Within harmonic transition-state theory on rev-vdW-DF2, the elementary step AlH(CH₃)I* → AlH(CH₃)* + I* on the Al/Cu-terminated θ-CuAl₂(101) surface (remark: this method missed its lab check on barriers; the saddle has no imaginary mode on a rigid slab) is found to have a log10 of the forward rate constant in s⁻¹ (200 °C) of 12.4, a log10 of the forward rate constant in s⁻¹ (300 °C) of 12.4, a log10 of the forward rate constant in s⁻¹ (400 °C) of 12.5, a log10 of the backward rate constant in s⁻¹ (300 °C, per site at unit coverages) of 11.2 and a log10 of the reaction probability per collision from the gas (300 °C) of 0.0.

a shorted capacitor of wurtzite Al0.67Sc0.33N (0001) between Ti-ended TiN(111) electrodes (8 cation planes thick, ordered alloy with zigzag chains of the rarer cation, rock-salt TiN strained to fit the film, abrupt single-domain model, with 1/3 H added for each outermost cation at its top interface, polarized away from the top interface) was studied in LDA on r2SCAN+rVV10 geometries (remark: the same calculation in HSE06 missed its lab check; the electrode is strained by up to 5.6%), where its electron barrier (interface that the polarization points away from) equals 0.56 eV, its electron barrier (interface that the polarization points toward) equals 1.46 eV, its hole barrier (interface that the polarization points away from) equals 2.32 eV and its hole barrier (interface that the polarization points toward) equals 1.42 eV.

Within r2SCAN on r2SCAN+rVV10 geometries, a surface Al atom (bonded to 4 O, and to O of the adsorbate; 1.1 Å below the adsorbate-free surface's top heavy atom) beside intact adsorbed MeOH on bare amorphous Al2O3 (coverage 0.90 per nm²) (remark: one small patch, and a learned potential made the glass; at best metastable, as a reacted form is lower) is found to have a Bader charge of Al (ground state) of 2.49 e and a Bader charge of Al (with the core hole, counting its charge) of 2.96 e.

Within RPBE//rev-vdW-DF2, CH₂CHCHCH₂/Rh(100) (remark: the same calculation in rev-vdW-DF2 missed its lab check on binding energies) is found to have a harmonic free energy of adsorption at 10 Pa (200 °C) of -0.05 eV, a harmonic free energy of adsorption at 10 Pa (300 °C) of 0.23 eV and a harmonic free energy of adsorption at 10 Pa (400 °C) of 0.50 eV.

OH⁻-mediated In–As bond scission in the InAs model cluster In(OH)₂(H₂O)-AsH₂ in water (with 6 extra water molecules treated explicitly, 1 mol L⁻¹ etchant, via hydrolysis) was studied in ωB97M-V/C-PCM//B3LYP-D4 (remark: this method missed its lab check; the metal has fewer neighbors than in many solids, so may react far more easily than its film; the metal may hold too few waters; ωB97M-V's barriers on metals are below measured ones), where its Gibbs energy barrier at 25 °C (largest rise from the reactants or any minimum reached first) equals 96.3 kJ/mol and its log10 of the Eyring rate per bond in s⁻¹ (25 °C, 1 mol/L of etchant) equals -4.1.

a shorted capacitor of monoclinic (P21/c) Hf0.5Zr0.5O2 (001) between RuAl(110) electrodes (8 cation planes thick, ordered alloy, clamped to the polar phase's lattice, twofold axis a along the polar phase's long axis, CsCl-type RuAl strained to fit the film, abrupt single-domain model, at the narrower of its two interfaces) was studied in r2SCAN+rVV10 (remark: not checked against measurements), where its distance from the film's outermost cations to the electrode's first plane equals 2.64 Å, its buckling of the electrode's first plane equals 0.41 Å, its Bader charge of the nearer half of the electrode equals 1.85 e/nm², its mean Bader charge of the film's outermost O equals -1.37 e and its greatest height of the film's O beyond its outermost cations equals 1.28 Å.

Within HSE06 on r2SCAN geometries, an In atom (bonded to 6 O; 3.69 Å from the defect) at interstitial H (charge -1; as H on metal; nearest metals Zn at 1.5 Å, Zn at 1.8 Å, Zn at 1.9 Å, Zn at 2.9 Å and Zn at 3.4 Å) in non-crystalline In–Ga–Zn oxide with [In]:[Ga]:[Zn] = 2:1:3 (remark: such values missed their lab check, which had only other elements; a learned potential made the glass; usually not the lowest form at this charge; includes a lasting rearrangement of the glass) is found to have a quadrupole coupling C_Q of ¹¹⁵In of 258 MHz.

the gas-phase reaction Si(CH3)3(NHSi(CH3)3) + SiH3NHSiH3 → Si(CH3)3(N(SiH3)2) + Si(CH3)3(NH2) (second reactant: a molecular model of an imide bridge; surface modeled: silicon nitride) was studied in ωB97X-D3(BJ), where its reaction entropy at 298 K and 1 bar equals 4.0 J/(mol K).

Within PBEsol, HfO₂:Na (Pca2₁, 6.25% cation-site substitution, 4.69% of O sites vacant for charge balance) (stress-free, one Hf₃₀Na₂O₆₁ SQS, monodomain, 1 = long axis, 3 = polarization direction with fluorite as the nonpolar reference) (remark: not checked against measurements) is found to have an elastic constant C44 of 68 GPa, an elastic constant C55 of 64 GPa and an elastic constant C66 of 86 GPa.

An O atom (bonded to 1 Si at 1.56 Å and 1 Hf at 2.00 Å with an angle of 126°; 4.0 Å from the defect's centre; 0.1 Å into the amorphous HfO2 from the SiO2/HfO2 interface nearest the channel's upper face) at an O vacancy (charge 0; 3.5 Å into the amorphous HfO2 from the SiO2/HfO2 interface nearest the channel's upper face) in a stack of HfO2/SiO2 on Si(001) was studied in HSE06 ΔSCF (remark: atoms' shifts narrowly missed their lab check; one small model of the interface), where its core-level O 1s binding-energy shift (relative to the same atom without the defect) equals -0.04 eV.

the gas-phase reaction Ru(C2H5)Cp(CO)2 + Si(OH)(OSiH3)3 → Ru(C2H5)(OH)(CO)2 + Si(OSiH3)3(cyclo[CHCHCHCHCH]) (second reactant: a molecular model of a lone silanol; surface modeled: silica) was studied in r2SCAN-D4//ωB97X-D3(BJ) (remark: not checked against measurements; another of the model's groups binds in the highest saddle, which may lie too low), where its transition-state enthalpy at 298 K (relative to the separated reactants, singlet path, step 1 of 2) equals 137.3 kJ/mol.

Within HISS, F_O in amorphous In-Ga oxide (In:Ga = 2:1) (O site originally coordinated by two Ga at 1.86 and 1.94 Å and one In at 2.26 Å) (remark: a learned potential made the glass; not checked against measurements; one site in one model) is found to have a Fermi level, counted upwards from the conduction band minimum, at which the ion takes two electrons and parts into a neutral O vacancy and a distant ion (charge +1) of 0.86 eV.

The reaction Se-Se + HCl → Se-Cl + H-Se of one molecule with one Se-Se bond in amorphous As2Se3 (mean over 2 typical bonds) was studied in r2SCAN on r2SCAN+rVV10 geometries (remark: the same calculation in r2SCAN+rVV10 missed its lab check on reaction energies; a learned potential made the glass; many such bonds gave no path; includes a settling of the glass itself; at some sites it includes a settling of the glass itself), where its reaction energy (from the free gas and the empty glass, negative if favourable) equals 0.93 eV.

Within HSE06, Ge on Al's site next to S on N's site in wurtzite AlN [P63mc] (in its lowest form at each charge) (remark: the pair may not be bound; not checked against measurements) is found to have a change in formation energy at a hydrostatic volume change of -1.5% (charge +2, Fermi level at the valence band top) of 264 meV, a change in formation energy at a hydrostatic volume change of +1.5% (charge +2, Fermi level at the valence band top) of -257 meV, a change in formation energy at -2% biaxial strain in the (001) plane (charge +2, Fermi level at the valence band top) of 174 meV, a change in formation energy at +2% biaxial strain in the (001) plane (charge +2, Fermi level at the valence band top) of -145 meV, a change in formation energy at -1% strain under uniaxial stress along [100] in the most favourable orientation (charge +2, Fermi level at the valence band top) of 18 meV and a change in formation energy at +1% strain under uniaxial stress along [100] in the most favourable orientation (charge +2, Fermi level at the valence band top) of -24 meV.

The (N(O) + Mg(In)) complex in bixbyite diindium trioxide [Ia-3] (charge +2, C1 symmetry, local vibrational mode: the highest of 2, mainly a stretch of O-N) was studied in r2SCAN, where its share of the mode's kinetic energy (on the defect's N) equals 0.54, its share of the mode's kinetic energy (on an O 1.26 Å from the defect's N) equals 0.46 and its angle of the motion from a ⟨110⟩ direction (for the defect's N) equals 6 degrees.

the reaction Hf(NH3)CpCl3* → Hf(NH2)CpCl3* + H* on Hf/N-terminated HfN(100) was studied in r2SCAN+rVV10//rev-vdW-DF2 (remark: this method puts whole depositions too far uphill; an adsorbate's ring lies on the surface, and has nearly left its metal), where its reaction energy (each species adsorbed separately) equals -0.75 eV.

The (Cuᵢ + Y(Hf)) complex in monoclinic hafnium(IV) oxide (charge -1, spin 1/2, about C1 symmetry, nucleus: Cu with 3 O at 1.94 to 2.19 Å and 4 Hf at 2.57 to 2.75 Å, part of the defect and with the most spin) was studied in HSE06 (remark: this charge is never the stable one), where its net spin on the atom (in its Voronoi cell) equals 0.264 electrons, its net s spin on the atom (in its PAW sphere) equals 0.076 electrons, its net p spin on the atom (in its PAW sphere) equals 0.030 electrons and its net d spin on the atom (in its PAW sphere) equals 0.017 electrons.

Within RPBE//rev-vdW-DF2, SiH₄(ad) → SiH₃(ad) + H(ad) on Ni/Si-terminated NiSi(111) precovered with 6.9 × 10¹⁴ Cl atoms/cm² (1.16 nm² of surface per periodic cell) (remark: not checked against measurements; the layer rearranges into a higher form than its reference, and a lower one may exist) is found to have a reaction energy (each species adsorbed separately) of -0.10 eV.

Within r2SCAN ΔSCF on HSE06 geometries, a Si atom (bonded to 4 Si at 2.35 to 2.56 Å; 3.5 Å from the defect's centre; 7.6 Å into the Si from the interface) at a Si vacancy (charge 0; 7.7 Å into the Si from the interface) in a stack of SiO₂/Si(001) under 1.5% biaxial compressive strain (remark: atoms' shifts narrowly missed their lab check; one small model of the interface; the frozen core made Si's shifts 12% too large in test molecules) is found to have a core-level Si 2p binding-energy shift (relative to the mean line inside the Si without the defect) of 0.16 eV.

the aqueous cleavage of the Si-O bond of Si(OH)2F-OSi(OH)3 (a cluster model of SiO2) by HF (1 further explicit water, etchant at 1 mol/L, associative path) was studied in ωB97M-V/C-PCM//B3LYP-D4 (remark: this method missed its lab check; in ωB97M-V/SMD it lies below a neighboring minimum, so is no barrier from that side), where its Gibbs energy of the second transition state relative to the separated reactants (H transfer, 25 °C) equals 33.7 kJ/mol.

Within PBEsol + Kubo-Greenwood, randomly placed interstitial O atoms in VSi₂ (vanadium disilicide) [P6₂22] (5.8 per 100 host sites, ferromagnetic initial configuration, static lattice, directionally averaged, two-current model) (remark: not checked against measurements; spin mixing could raise it; the host has few or slow carriers, so it may be off severalfold; the interstitials may not be on their most stable site; another site could change it twofold or more; not fully relaxed) is found to have a residual resistivity of 198 μΩ cm and a residual resistivity per defect concentration of 34 μΩ cm per % of sites.

the adjacent Fe_W–O_Se complex in free-standing monolayer 2H-WSe₂ was studied in r2SCAN+rVV10 (remark: not checked against measurements), where its formation energy when neutral (from bcc Fe, O2 gas, bcc W and solid Se) equals 0.75 eV.

the gas-phase protolysis Si(OCH3)(OH)3 + H2O → Si(OH)4 + CH3OH was studied in PBE0-D3(BJ)//ωB97X-D3(BJ), where its reaction enthalpy at 298 K equals 2.1 kJ/mol.

Within r2SCAN, Ru at the Σ3 (111)[1-10] symmetric tilt grain boundary in bcc W (W-site substitution, solute areal density 1.44 nm⁻²) is found to have a shortest Ru-W distance of 2.46 Å, a Bader charge of the Ru solute of -0.99 e and an expansion normal to the boundary, relative to the clean one of -0.06 Å.

Within LAK on r2SCAN geometries, Ce-doped Zn₂SnO₄ (P₄₁₂₂) with 3.12% of the Zn sites substituted (7.7×10²⁰ cm⁻³) (periodic neutral impurity centers, 4 O in the first coordination shell, pristine r2SCAN lattice vectors, non-SOC calculation) (remark: the same calculation in HSE06 missed its lab check; the relaxation didn't fully converge) is found to have a calculated change in the band gap on doping (between the host-like band edges) of 0.080 eV.

tetragonal Hf₀.₅Zr₀.₅O₂ (P42/nmc) whose cation sites are 6.25% La and 6.25% Gd and whose O sites are 3.12% vacant for charge compensation (0 GPa, Hf₁₄Zr₁₄La₂Gd₂O₆₂ quasirandom supercell, single configuration) was studied in HSE06 (remark: not checked against measurements; the tetragonal cell is distorted, and is tetragonal only on average; 4f levels left out), where its calculated band gap (counting any defect levels) equals 5.6 eV.

Within RPBE//r2SCAN+rVV10, the etch step (*Ge)GeCl3 + Cl2(g) → *GeCl + GeCl4(g) (Cl2 breaking the last Ge-Ge back bond; once the site has reacted with 2 Cl2) on Si0.5Ge0.5(100)-(2×1), with one Cl on each dimer atom (at the Ge that starts bonded to Cl at 2.17, Cl at 2.17, Cl at 2.19 and Ge at 2.57 Å, whose 2.57 Å bond breaks, 1.22 nm² cell) (remark: not checked against measurements; includes the strain of a crowded layer; may include the relief of strain in an etched pit; one random arrangement of the alloy) is found to have a reaction energy (from the separated reactants to the separated products) of -3.94 eV.

Within transition-state theory on r2SCAN+rVV10, a single copper adatom at the B-type step edge, with its triangular microfacet, on rhenium (0001) (remark: this method missed its lab check on barriers) is found to have a rate per path of hopping along the step's foot (25 °C) of 63000 s⁻¹, a rate per path of hopping along the step's foot (100 °C) of 2e+06 s⁻¹, a rate per path of hopping along the step's foot (250 °C) of 9.8e+07 s⁻¹ and a rate per path of hopping along the step's foot (400 °C) of 8.6e+08 s⁻¹.

Within r2SCAN+rVV10//rev-vdW-DF2, the reaction Ru(Me-amd)2(CO)2* → Ru(CH3NC(CH3)NCH2)(Me-amd)(CO)2* + H* on Ru(0001) precovered with 4.4 C2H5 per nm² (1.59 nm² cell, Me-amd: N,N'-dimethylacetamidinate) (remark: the same calculation in rev-vdW-DF2 missed its lab check on clean surfaces' barriers; the layer rearranges into a higher form than its reference, and a lower one may exist; the search may have missed a lower arrangement of the layer) is found to have an activation barrier from the adsorbed reactant of 0.53 eV and an energy of the transition state relative to the gas-phase reactant of -2.02 eV.

Within RPBE//rev-vdW-DF2, the reaction Zn(C2H5)2* → Zn(C2H5)* + C2H5* on Ir(111) precovered with 2.5 Me-amd per nm² (1.61 nm² cell, Me-amd: N,N'-dimethylacetamidinate) (remark: the saddle is mainly another motion than the bond's breaking) is found to have an energy of the transition state relative to the gas-phase reactant of 1.04 eV.

Within binary-encounter-Bethe (BEB) theory on G0W0 levels//ωB97X-D3(BJ), gaseous CH2Br (name: bromomethyl radical) (remark: this method missed its lab check) is found to have a peak total electron-impact ionization cross section of 7.15 Å².

Within r2SCAN ΔSCF on HSE06 geometries, an N atom (bonded to 3 Si at 1.65 to 1.71 Å; 4.6 Å from the defect's centre; 3.7 Å into the amorphous Si3N4 from the interface at the N face (000-1) of Al0.25Ga0.75N) at an N vacancy (charge -1; 0.8 Å into the Al0.25Ga0.75N from the interface at the N face (000-1) of Al0.25Ga0.75N) in a stack of Si₃N₄ on the polar planes of Al₀.₂₅Ga₀.₇₅N (remark: atoms' shifts narrowly missed their lab check; one small model of the interface) is found to have a core-level N 1s binding-energy shift (relative to the same atom without the defect) of -0.35 eV.